DFT results

Rb2LiScF6 (Fm-3m, No. 225)
functional: HSE12
theoretical minimum direct band gap: 10.13 eV